Simulation summary

Calculations on GeSi3O8 (Pmmm) (+2.4% biaxial strain in the (001) plane) with GGA-PBEsol yield a me* of 0.37 m₀.
With revPBE+D3, we obtain for Cl6CuLi5 (#12) a me* of 0.51 m₀.
With r²SCAN+D3(BJ), we obtain for CuC5N3H4S (#4) ((001) plane strained biaxially by +1%) (remark: doubtful: the k-points may have missed a band edge, or a crossing of bands) a me* of 5.32 m₀.
With GGA-PBE, we obtain for AgBiK2 (#63) (uniaxial strain ∥ [100]: -1.5%) a me* of 0.16 m₀.